Computed values

MACE-MPA-0 (machine-learned potential) predicts that RhCuAl4 [I422] (uniaxial strain ε = +1% along [110]) has a volume per atom of 15.3 Å³ per atom.
PBE0+D3(BJ)-ATM predicts that Mg2CdZn2Te5 [Imm2] (+1.5% biaxial strain in the (010) plane) has a calculated E_gap of 2.77 eV.
LAK predicts that GaAlNSb [P3m1] (remark: doubtful) has a mean Fermi velocity ⟨vF⟩ of 8.636 10⁵ m/s.
PW91 predicts that ZnAg2Ge [Fm-3m] has a DOS near EF (about ±0.2 eV) of 0.322 states/eV per atom and a mean Fermi velocity ⟨vF⟩ of 10.05 10⁵ m/s.
DFT (PBEsol) predicts that WReO6 [Fm-3m] has a ΔHf of -1.93 eV per atom.
HSE06@PBE predicts that MgCdZn2Te4 [Cm] has a calculated smallest valence-to-conduction band gap at the same k-point of 1.998 eV.
PBE+U predicts that Na4Fe3O6 [C2/m] has a ΔHf of -1.59 eV per atom.
DFT (PBE) gives yttrium monoaluminate [R-3c] (remark: without LO-TO splitting) a highest Γ-point phonon frequency of 739 cm^-1.
rev-vdW-DF2 predicts that Sn6SSe5 [Amm2] has a ΔHf of -0.49 eV per atom.
hybrid DFT (HSE06) gives MgGe3Zn2O6 [P3m1] a calculated E_gap of 1.59 eV.
optB86b-vdW gives CrFeNiZn [P4mm] a DOS near EF (about ±0.2 eV) of 1.381 states/eV per atom, a mean Fermi velocity ⟨vF⟩ of 1.686 10⁵ m/s, a near-EF spin polarization of -5.55 % and a maximum local spin moment of 2.663 μB.
PET-OMat-S (machine-learned potential) predicts that NbAs [I41md] (-1% biaxial strain in the (110) plane) has an elastic strain energy of 4.356 meV/atom and an average in-plane stress (tensile positive) of -3.911 GPa.